Calculated properties

compound  case  functional  remark  result
bare CoSi2(111), ending in a Si-Co-Si trilayer  surface Si atom (bonded to 3 Co and 2 Si, and to Al of the adsorbate; level with the adsorbate-free surface's top heavy atom; one of 3 alike) beside reacted AlMe3 (split into CH3Al (on Co and Si) and 2 × CH3 (on Si)), coverage 0.91 per nm²  RPBE ΔSCF on r²SCAN+rVV10 geometries  its lab check passed, but had no case like this; other products may be lower  core-level Si 2p3/2 binding energy (from the Fermi level, calibrated to one measured line) 98.83 eV; core-level Si 2p3/2 binding-energy shift (relative to the substrate's own line) -0.67 eV
NH2- and NH-covered beta-phase Si3N4(0001) (6.0 and 6.0 per nm², respectively)  Si atom (in Cl4Si2; bonded to Cl and Si, and to 2 N of the surface) of the adsorbed product of the step N-H* + N-Si(SiCl3)Cl2* → (N)2Si(SiCl3)Cl* + HCl (earlier: Si2Cl6 binds at N-H and loses Cl as HCl; SiCl3 = trichlorosilyl), areal coverage of 0.67 per square nanometer  r²SCAN ΔSCF on r²SCAN+rVV10 geometries  its lab check passed, but had no case like this; the product may have lower forms  core-level Si 2p3/2 binding energy (from the vacuum level of the adsorbate-free surface, calibrated to one measured line) 104.98 eV; core-level Si 2p3/2 binding-energy shift (relative to the substrate's own line) 0.31 eV; initial-state part of the Si 2p3/2 shift (relative to the substrate's own line) 0.48 eV; final-state (screening) part of the Si 2p3/2 shift (relative to the substrate's own line) -0.17 eV
clean NiSi(010) (Pnma setting, b the shortest axis)  surface Si atom (bonded to 4 Ni and Si, and to Si of the adsorbate; 0.1 Å above the adsorbate-free surface's top heavy atom) beside intact adsorbed SiMeCl3, areal coverage of 0.89 per square nanometer  r²SCAN ΔSCF on r²SCAN+rVV10 geometries  its lab check passed, but had no case like this; the thin slab distorts; the surface is metastable, as it has a lower form; at best metastable, as a reacted form is lower  core-level Si 2p3/2 binding energy (from the Fermi level, calibrated to one measured line) 99.22 eV; core-level Si 2p3/2 binding-energy shift (relative to the substrate's own line) -0.35 eV; initial-state part of the Si 2p3/2 shift (relative to the substrate's own line) -0.36 eV; final-state (screening) part of the Si 2p3/2 shift (relative to the substrate's own line) 0.01 eV
bare α-Al2O3(0001)  Si atom (in I3Si; bonded to 3 I, and to O of the surface) of reacted SiI4 (split into I3Si (on Al and O) and I (on Al)), coverage 0.73 per nm²  PBEsol ΔSCF on r²SCAN+rVV10 geometries  its lab check passed, but had no case like this; other products may be lower  core-level Si 2p3/2 binding energy (from the vacuum level of the adsorbate-free surface, calibrated to one measured line) 107.70 eV
O-covered Ir(111) (0.25 ML, fcc sites, 2×2)  Si atom (in SiH2; bonded to 2 H, and to O and Ir of the surface) of reacted SiH4 (split into SiH2 (on Ir and O) and 2 × H (on Ir)), areal coverage of 0.98 per square nanometer  PBEsol ΔSCF on r²SCAN+rVV10 geometries  its lab check passed, but had no case like this; other products may be lower  core-level Si 2p3/2 binding energy (from the Fermi level, calibrated to one measured line) 100.04 eV
clean c-TaN(100) with a distorted structure  Si atom (bonded to N of the surface) of reacted SiH4 (split into SiH2 (on N and Ta) and 2 × H (on Ta)), areal coverage of 0.65 per square nanometer  r²SCAN ΔSCF on r²SCAN+rVV10 geometries  its lab check passed, but had no case like this; the thin slab distorts; the surface is metastable, as it has a lower form; the slab is probably too thin, so it may be 0.4 eV off; other products may be lower  core-level Si 2p3/2 binding energy (from the Fermi level, calibrated to one measured line) 100.82 eV
bare Si(100) p(2×2) surface with tilted dimers  Si atom (in C3H9Si; bonded to 3 C, and to Si of the surface) of the adsorbed product of the step SiMe3(NMe2) → SiMe3* + NMe2*, areal coverage of 0.85 per square nanometer  HSE06 ΔSCF on r²SCAN+rVV10 geometries  its lab check passed, but had no case like this; the product may have lower forms  core-level Si 2p3/2 binding energy (from the vacuum level of the adsorbate-free surface, calibrated to one measured line) 104.94 eV; core-level Si 2p3/2 binding-energy shift (relative to the substrate's own line) 0.65 eV
clean C54 TiSi2(001) surface  Si atom (in Cl2Si2; bonded to Cl and Si, and to 2 Si and 2 Ti of the surface; one of 2 alike) of reacted Si2Cl6 (split into Cl2Si2 (on Si and Ti), 3 × Cl (on Ti) and Cl (on Si and Ti)), areal coverage of 0.64 per square nanometer  RPBE ΔSCF on r²SCAN+rVV10 geometries  its lab check passed, but had no case like this; the thin slab distorts; the surface is metastable, as it has a lower form; other products may be lower  core-level Si 2p3/2 binding energy (from the Fermi level, calibrated to one measured line) 99.81 eV; core-level Si 2p3/2 binding-energy shift (relative to the substrate's own line) 0.73 eV